| formula | case | functional | result |
|---|---|---|---|
| homogeneous gas reaction in which WOF4 and SiCl4 swap ligands to yield WOClF3 and SiCl3F | - | ωB97X-D3(BJ) | W–F interatomic distance for the bond that reacts in the first reactant 1.85 angstrom; Mayer bond order of the reacting W-F bond in the first reactant 1.02; net charge on the W atom in reactant 1 by Hirshfeld partitioning 1.01 e; Si–Cl bond length (reacting bond, second reactant) 2.02 angstrom; Mayer bond order of the reacting Si-Cl bond in the second reactant 1.25; Hirshfeld partial charge on the Si atom of the second reactant 0.34 e |
| encounter complex for gas-phase conversion of WHF5 and BH3 into WH2F4 and BH2F by ligand exchange | spin multiplicity 1 | ωB97X-D3(BJ) | W–F distance (bond broken in the reaction) 1.82 angstrom; W-F Mayer bond order (bond broken by the reaction) 1.14; B–H distance (bond broken in the reaction) 1.28 angstrom; B-H Mayer bond order (bond broken by the reaction) 0.50; r_W–H (bond formed during the reaction) 1.89 angstrom; MBO(W–H) for the bond formed during the reaction 0.43 |
| protonolysis reaction WF5I(g) + HI(g) → WF4I2(g) + HF(g) | - | ωB97X-D3(BJ) | W–F interatomic distance for the bond that reacts in the first reactant 1.84 angstrom; Mayer bond order of the reacting W-F bond in the first reactant 1.09; net charge on the W atom in reactant 1 by Hirshfeld partitioning 0.85 e; H–I bond length (reacting bond, second reactant) 1.61 angstrom; Mayer bond order of the reacting H-I bond in the second reactant 0.99 |
| pre-reaction adduct of WOF4 and CH3C(O)OH on the gas-phase protolysis path yielding WO(CH3C(O)O)F3 + HF | spin multiplicity 1 | ωB97X-D3(BJ) | W–F distance (bond broken in the reaction) 1.91 angstrom; W-F Mayer bond order (bond broken by the reaction) 0.81; H–O distance (bond broken in the reaction) 0.99 angstrom; H-O Mayer bond order (bond broken by the reaction) 0.91; r_W–O (bond formed during the reaction) 2.31 angstrom; MBO(W–O) for the bond formed during the reaction 0.29 |